Computed values

Q: What does HSE06 on r2SCAN geometries give for an O atom (bonded to 1 In, 1 Ga and 1 Zn; 2.70 Å from the defect) (the lower in coupling of 2 such) at an O vacancy holding one H (charge -1; as H on metal; the missing O was bonded to 1 In and 2 Ga; nearest metals Ga at 1.6 Å, Ga at 1.8 Å, In at 2.3 Å, Zn at 3.2 Å and Zn at 3.2 Å) in amorphous InGaZnO4 of low density (4.75 g/cm³) (remark: such values missed their lab check; a learned potential made the glass; metals trap two of the electrons, and in HSE06 such forms are almost never as stable as charge +1)?
A: The quadrupole coupling C_Q of ¹⁷O is -4.22 MHz.